Computed values

At the GGA-PBEsol level, Al substituting for B in Mn2Co21B6 in Fm-3m (1 in 6) shows a DOS within ~0.4 eV of EF of 1.196 states/eV per atom, a spin polarization near EF of -24.44 %, a total magnetic moment per cell of 26.08 μB and a largest local magnetic moment (spin contribution) of 2.452 μB. According to r²SCAN, Sn substituting for Zn in ZnTe in F-43m (1 in 16) has a cell length a of 6.179 angstrom, a mean distance between the dopant and its 4 nearest neighbours of 3.024 angstrom and an atomic volume change ΔΩ/Ω0 of 3.248 %. At the MACE-MPA-0 (machine-learned potential) level, substitutional Cd on the In site (CdIn) (site 2 of 4) in In4N3P in No. 156 (1 in every 16 substituted) shows a substitution energy of 0.6 eV. At the LDA level, substitutional As on the Si site (AsSi) (next to 3 Pd, 1 Si and 5 Ti) in Ti2PdSi2 in No. 12 (1 in every 12 substituted) shows a DOS within ~0.4 eV of EF of 0.632 states/eV per atom.